First-principles data

| crystal | system | method | remark | result |
|---|---|---|---|---|
| low-density non-crystalline InGaZnO4 (mass density 4.75 g/cm³) | In atom (bonded to 5 O; 3.38 Å from the defect) at an O vacancy holding one H (charge +1; as H on metal; the missing O was bonded to 2 In and 1 Ga; nearest metals Ga at 1.8 Å, In at 2.3 Å, In at 2.4 Å, Ga at 3.3 Å and Zn at 3.4 Å) | r²SCAN | such values missed their lab check, which had only other elements; a learned potential made the glass | quadrupole coupling C_Q of ¹¹⁵In 162 MHz; field-gradient asymmetry η 0.80 |
| gas-phase reaction Si(OCH3)3(CH2CH2CH3) + cyclo[OSiH2OSiH2] → Si(OCH3)2(CH2CH2CH3)(OSiH2OSiH2OCH3) | second reactant: a molecular model of a siloxane ring of two Si; surface modeled: silica | r²SCAN-D4//ωB97X-D3(BJ) | not checked against measurements | activation enthalpy at 298 K (from separated reactants, singlet path) -6.2 kJ/mol |
| SiO2(101) (α-cristobalite, single SiOH: 4.9 nm⁻²) | C atom (in C9H17HfN2O3; bonded to H, 2 C and Hf) of the adsorbed product of the step O-Hf(C5H5)(NMe2)2* + O3 → O-Hf(NMe2)2(C5H5O3)* (earlier: HfCp(NMe2)3 binds at O-H and loses NMe2 as HNMe2), coverage = 0.61/nm2 | HSE06 ΔSCF on r²SCAN+rVV10 geometries | not checked against measurements; the product may have lower forms | core-level C 1s binding-energy shift (relative to C bonded to H, 2 C and Hf in gaseous HfCp(NMe2)3) -0.91 eV |
| H_i near the Al2O3/GaN(0001) interface | in the GaN layer, 2.5 Å from its Ga-polar (0001) boundary with Al2O3 (interface 1), +1 state bonded to 1 N, -1 state to 2 Ga | HSE | one site in one model; its depth differs with its charge; this method missed its lab check; includes rebonding | mass-weighted displacement ΔQ between the charge states (+1/-1) 10.3 amu^½ Å |
| amorphous 3:1:2 indium-gallium-zinc oxide | O atom (bonded to 2 In, 1 Ga and 1 Zn; to 1 In, 1 Ga and 1 Zn without the defect; 2.64 Å from the defect) at interstitial H (charge -1; as H on metal; nearest metals Ga at 1.6 Å, In at 2.2 Å, Zn at 3.2 Å, Zn at 3.3 Å and Zn at 3.3 Å) | LAK on r²SCAN geometries | such values missed their lab check; a learned potential made the glass; usually not the lowest form at this charge | quadrupole coupling C_Q of ¹⁷O 1.42 MHz |
| elementary step Al(CH3CH(CH2)CH3)2* + TiF4* → Al(CH3CH(CH2)CH3)2F* + TiF3* over Al3Ti(110) with Al termination | - | harmonic transition-state theory on optB88-vdW//rev-vdW-DF2 | the same calculation in rev-vdW-DF2 missed its lab check on barriers; the barrier may be too low, as DFT didn't follow the whole path | log10 of the forward rate constant in s⁻¹ (200 °C, per site at unit coverages) 1.5; log10 of the forward rate constant in s⁻¹ (300 °C, per site at unit coverages) 3.5; log10 of the forward rate constant in s⁻¹ (400 °C, per site at unit coverages) 5.0; log10 of the backward rate constant in s⁻¹ (300 °C, per site at unit coverages) 7.9 |
| ferroelectric Pca2_1 Hf0.5Zr0.5O2(001) film sandwiched between Mo(110) electrodes under short-circuit conditions | 8 cation planes thick, ordered alloy, bcc Mo strained to fit the film, abrupt single-domain model, polarization counted from cubic fluorite, with 1/6 O removed for each outermost cation at its top interface, at the bottom electrode | r²SCAN+rVV10 | this method missed its lab check; includes any change in the interface's bonding | change in the electron barrier on polarization switching (pointing away from the electrode minus toward it) 0.23 eV; change in the electron barrier on polarization switching (pointing away from the electrode minus toward it, scaled to a thick film) 0.23 eV; effective screening length 0.019 Å |
| a single Ru adatom on one layer of pseudomorphic Cu on Rh(111) | - | RPBE | not checked against measurements; the adatom is metastable, as it's lower once it enters or rearranges the surface; it may sink or react before it hops; it's partly embedded in the top layer; functionals disagree on its spin; the added element's arrangement is assumed | hopping diffusion barrier in the easiest direction 0.114 eV; barrier for exchange with a surface atom 0.029 eV |
| p(2×2)-O/Ir(111) (0.25 ML, fcc hollow) | surface O atom (bonded to 3 Ir, and to Zr of the adsorbate; 0.1 Å above the adsorbate-free surface's top heavy atom) beside intact adsorbed ZrCl4, coverage = 0.98/nm2 | PBEsol ΔSCF on r²SCAN+rVV10 geometries | its lab check passed, but had no case like this | core-level O 1s binding energy (from the Fermi level, calibrated to one measured line) 530.76 eV |
| Si(100)-(2×1), with one H on each dimer atom | etch step (*Si)2(*SiH)SiH + H2O2(g) → (*Si)2SiH(OH) + *SiH(OH) (H2O2 breaking the Si-Si dimer bond), 1.18 nm² cell | r²SCAN+rVV10 | not checked against measurements; other bonds change too | reaction energy (from the separated reactants to the product) -5.04 eV |
| aqueous reaction Si(OH)3-OH + H2F3⁻ (Si–O bond scission) | with 3 extra explicit water molecules and 1 M etchant, via an associative route other than the lowest route identified | LC-ωPBE-D3(BJ)/SMD//B3LYP-D4 | this method missed its lab check | Gibbs energy barrier at 25 °C (largest rise from the reactants or any minimum reached first) 55.8 kJ/mol |
| a 4-atom Pd cluster on bare θ-TaN(0001), ending in Ta | lowest form found, unreacted with the surface | GGA-PBEsol | the same calculation in r2SCAN+rVV10 missed its lab check; a larger cell may hold a lower, longer shape | binding energy per atom against isolated adatoms (positive if bound) 0.04 eV; energy to detach one atom as an isolated adatom 0.07 eV; energy per atom relative to the bulk metal -1.02 eV; binding energy per atom against free atoms (positive if bound) 5.46 eV; energy to split into adsorbed clusters of 2 and 2 atoms 0.17 eV |